Within HSE06 ΔSCF, an O atom (bonded to 2 Si at 1.65 to 1.66 Å with an angle of 142°; 3.0 Å from the defect's centre; 0.1 Å into the Si from the Si/SiO2 interface at the channel's upper face) at interstitial H (charge 0; spin moment 1 μB; 1.3 Å into the amorphous SiO2 from the Si/SiO2 interface at the channel's upper face) in a stack of ZrO2/SiO2 gate stack on Si(001) (remark: atoms' shifts narrowly missed their lab check; one small model of the interface; the mean of any spin-split line; includes this model's interface dipole) is found to have a core-level O 1s binding-energy shift (relative to the mean line inside the amorphous SiO2 on the channel's upper face without the defect) of -1.04 eV.

The (La_Hf–F_O) defect complex in monoclinic HfO2 [P21/c, No. 14] (minimum-energy configuration at every charge state) was studied in DD-r2SCAN (remark: its two charges lie on unlike sites or axes; not checked against measurements), where its transition level above valence band (0/-2) equals 6.10 eV, its pressure coefficient of the transition level's height above the valence band (0/-2) equals 8 meV/GPa and its pressure coefficient of the transition level's depth below the conduction band (0/-2) equals 0 meV/GPa.